DFT results

We ran RPBE + transition-state theory with r2SCAN vibrations on hafnium disilicide [Cmcm, #63] (0.2 at.% Si-rich) (remark: the same calculation in r2SCAN missed its lab check on diffusion in compounds; a lower path may exist) and found that its local Arrhenius slope −k$_{B}$ ∂ln D/∂(1/T) at 300 °C for net-transport, non-tracer D of Hf along c is 3.18 eV, its log₁₀ of the c-axis Hf diffusivity for net mass transport (not the tracer diffusivity) in cm²/s at 100 °C is -44.8, its log₁₀ of the c-axis Hf diffusivity for net mass transport (not the tracer diffusivity) in cm²/s at 300 °C is -29.8 and its log₁₀ of the c-axis Hf diffusivity for net mass transport (not the tracer diffusivity) in cm²/s at 400 °C is -25.6.

We ran r2SCAN + transition-state theory with r2SCAN vibrations on HfAl [Cmcm] (stoichiometric crystal) (remark: this method missed its lab check on diffusion in compounds; a lower path may exist) and found that its -d ln D/d(1/k$_{BT}$) at 300 °C, D being the net-transport (not tracer) diffusivity of Hf along b is 5.26 eV, its lg D of Hf parallel to b at 100 °C, mass-transport diffusivity rather than tracer diffusivity, D in cm² s⁻¹ is -71.0, its lg D of Hf parallel to b at 300 °C, mass-transport diffusivity rather than tracer diffusivity, D in cm² s⁻¹ is -46.2, its lg D of Hf parallel to b at 400 °C, mass-transport diffusivity rather than tracer diffusivity, D in cm² s⁻¹ is -39.3, its D$_{0}$,b(Hf), net-transport diffusion coefficient, not tracer is 1 cm²/s and its ΔV* for Hf diffusion ∥ b (net transport, not tracer) is 0.94 atomic volumes.